Computed values

Calculations on the reaction Zr(PMe3)2* + 4 F* → Zr vacancy + ZrF4(PMe3)2(g) at a top Zr atom (originally bonded to 6 F) on amorphous ZrF4 (1.39 nm² cell) with HSE06-D3(BJ)//r2SCAN+rVV10 (remark: not checked against measurements; a state may be metastable; one site of one small amorphous model) yield an energy change on desorption of the etch product of 3.54 eV.
Calculations on the reaction Hf(hfac)2* + 2 F* → Hf vacancy + HfF2(hfac)2(g) at a top Hf atom (originally bonded to 6 F) on (-111) facet of HfF4 (surface area of 1.78 nm² per cell) with ωB97M-V//r2SCAN+rVV10 (remark: not checked against measurements) yield an energy change on desorption of the etch product of 3.43 eV.
Calculations on the reaction Sn(tfac)3* + F* → Sn vacancy + SnF(tfac)3(g) (tfac = trifluoroacetylacetonate) at a top Sn atom (originally bonded to 5 O and 1 F) on SnO2(110) (rutile, fluorinated, F coverage 9.3 nm⁻²) (surface area of 1.29 nm² per cell) with r2SCAN+rVV10 (remark: not checked against measurements; a state may be metastable; crowded by its periodic images; sensitive to the slab's thickness) yield an energy change on desorption of the etch product of 3.46 eV.
Calculations on the reaction Ga(NH2)3* → Ga vacancy + Ga(NH2)3(g) at a top Ga atom (originally bonded to 3 F and 2 O) on fluorinated β-Ga2O3 (010) surface with an F coverage of 11.6 nm⁻² (surface area of 1.37 nm² per cell) with ωB97M-V//r2SCAN+rVV10 (remark: not checked against measurements; a state may be metastable; the surface is metastable, as it has a lower form) yield an energy change on desorption of the etch product of 6.29 eV.
With HSE06-D3(BJ)//r2SCAN+rVV10, we obtain for the reaction Al(Me2amd)2* + F* → Al vacancy + AlF(Me2amd)2(g) (Me2amd = N,N'-dimethylacetamidinate) at a top Al atom (originally bonded to 6 F) on sixfold-coordinated site on the α-AlF3 (01-12) surface (surface area of 1.92 nm² per cell) (remark: not checked against measurements; a state may be metastable) an energy change on desorption of the etch product of 4.61 eV.
Calculations on the reaction AlCl3(en)* + 3 H* (on O) → Al vacancy holding 3 H + AlCl3(en)(g) (en = ethylenediamine) at a top Al atom (originally bonded to 3 O) on clean α-Al2O3(0001) (surface area of 1.37 nm² per cell) with rev-vdW-DF2//r2SCAN+rVV10 (remark: not checked against measurements; a state may be metastable) yield an energy change on desorption of the etch product of 3.30 eV.
With ωB97M-V//r2SCAN+rVV10, we obtain for the reaction Sc(NH3)* + 3 F* → Sc vacancy + ScF3(NH3)(g) at a top Sc atom (originally bonded to 6 F) on ScF3(100) (6-fold coordinated site) (surface area of 1.62 nm² per cell) (remark: not checked against measurements; a state may be metastable; includes a rearrangement of the surface; the vacancy's form may be peculiar to r2SCAN+rVV10) an energy change on desorption of the etch product of 4.43 eV.
With RPBE//r2SCAN+rVV10, we obtain for the reaction La(HCOO)* + 2 Cl* → La vacancy + LaCl2(HCOO)(g) at a top La atom (originally bonded to 8 Cl) on LaCl3(10-10) (1.96 nm² cell) (remark: not checked against measurements) an energy change on desorption of the etch product of 2.25 eV.
Calculations on the reaction Zr(hfac)2* + 2 F* → Zr vacancy + ZrF2(hfac)2(g) at a top Zr atom (originally bonded to 6 F; already out on the surface, 6.4 Å from its lattice site) on fluorinated monoclinic ZrO2(-111), with 18.0 F per nm² (in a rebuilt form of the surface, 1.33 nm² cell) with ωB97M-V//r2SCAN+rVV10 (remark: not checked against measurements; crowded by its periodic images; the last uptake includes an O atom's return to its site; the surface has many rebuilt forms, and lower ones may exist; the surface is metastable, as it has a lower form) yield an energy change on desorption of the etch product of 3.49 eV.
Calculations on the reaction Cu(NMe2)* → Cu vacancy + Cu(NMe2)(g) at a top Cu atom (originally bonded to 3 Cl) on (110) facet of CuCl (surface area of 1.60 nm² per cell) with RPBE//r2SCAN+rVV10 (remark: not checked against measurements; the whole slab distorted, so it may not be the real surface) yield an energy change on desorption of the etch product of 1.77 eV.
Calculations on the reaction Hf(py)* + 4 F* → Hf vacancy + HfF4(py)(g) (py = pyridine) at a top Hf atom (originally bonded to 6 F) on amorphous-state HfOF2 (surface area of 1.39 nm² per cell) with r2SCAN+rVV10 (remark: not checked against measurements; a state may be metastable; one site of one small amorphous model) yield an energy change on desorption of the etch product of 3.14 eV.
Calculations on the reaction Fe(hfac)* + 2 F* → Fe vacancy + FeF2(hfac)(g) at a top Fe atom (originally bonded to 5 F) on FeF3(01-12) surface at its five-coordinated site (surface area of 1.33 nm² per cell) with HSE06-D3(BJ)//r2SCAN+rVV10 (remark: not checked against measurements) yield an energy change on desorption of the etch product of 3.99 eV.
Calculations on the reaction Ga(hfac)3* → Ga vacancy + Ga(hfac)3(g) at a top Ga atom (originally bonded to 6 F) on GaF3(01-12) at its sixfold site (2.01 nm² cell) with r2SCAN+rVV10 (remark: not checked against measurements; a state may be metastable) yield an energy change on desorption of the etch product of 2.83 eV.
Calculations on the reaction Pd(N2H4)* + 2 Cl* → Pd vacancy + PdCl2(N2H4)(g) at a top Pd atom (originally bonded to 4 Cl) on α-PdCl2 (110) (surface area of 1.55 nm² per cell) with rev-vdW-DF2//r2SCAN+rVV10 (remark: not checked against measurements) yield an energy change on desorption of the etch product of 3.39 eV.
Calculations on the reaction Cu(PMe3)* + Br* → Cu vacancy + CuBr(PMe3)(g) at a top Cu atom (originally bonded to 3 Br) on (110) facet of CuBr (surface area of 1.78 nm² per cell) with rev-vdW-DF2//r2SCAN+rVV10 (remark: not checked against measurements; the whole slab distorted, so it may not be the real surface) yield an energy change on desorption of the etch product of 1.52 eV.
Calculations on the reaction Sn(OH)4* → Sn vacancy + Sn(OH)4(g) at a top Sn atom (originally bonded to 6 F) on (001) facet of SnF4 (surface area of 1.65 nm² per cell) with HSE06-D3(BJ)//r2SCAN+rVV10 (remark: not checked against measurements; a state is an ion pair, not a neutral adsorbed molecule) yield an energy change on desorption of the etch product of 5.42 eV.